Calculated properties

Q: What does ωB97M-V/SMD//B3LYP-D4 give for the third transition state in the aqueous cleavage of the Si-Si bond of Si(OH)F-Si on an edge of a ten-atom cage cut from silicon and capped with H, as on a (100) face (a cluster model of silicon) by HF2⁻ with NH4⁺ (3 further explicit waters, etchant at 1 mol/L, its parts already together, associative path; at this point: 2 H transfers)?
A: The partial charge on the central Si from IAO population analysis is 1.64 e and the IAO charge on the leaving Si is -0.30 e.